Simulation summary

compound, space group, system, method, "⟨d(O–In)⟩ (other O of the defect pair, 3 neighbors, 64-site cell, 1 k-point) [Å]", average O–In bond length over 3 bonds to one of the defect's two O atoms in a 64-site supercell with one k-point [Å]
zinc-blende indium(III) phosphide, No. 216, "complex formed by phosphorus-site oxygen and phosphorus-site oxygen, 0 charge state, C_2v configuration", RPBE at r2SCAN's lattice, 2.253, 2.236